DFT results

When C₁₀H₁₄MgN₄O₈ (#2) is calculated with r²SCAN+rVV10, the formation energy per atom is -0.61 eV atom⁻¹. We ran r²SCAN on Ag₃Au₄Ga₄ (#2) and found that its formation energy per atom is -0.08 eV atom⁻¹. When LiLa₂PuS₅ (#36) is calculated with r²SCAN, the formation energy per atom is -2.22 eV atom⁻¹. We ran r²SCAN+rVV10 on K2SnBi2 (C2/m) and found that its formation energy per atom is -0.38 eV atom⁻¹. When CsRbInBr₃ (#65) is calculated with r²SCAN+rVV10, the formation energy per atom is -1.55 eV atom⁻¹. When MnTiO₃ (#2) is calculated with r²SCAN+U, the formation energy per atom is -2.78 eV atom⁻¹. In experiments on MnTiO3 (hexagonal, R-3), the formation enthalpy is -1359 kJ/mol, or -2.817 eV/atom (298 K). When KTlI₂ (#166) is calculated with r²SCAN+rVV10, the formation energy per atom is -1.19 eV atom⁻¹. When Y₃P₂Se (#71) is calculated with r²SCAN, the formation energy per atom is -2.01 eV atom⁻¹.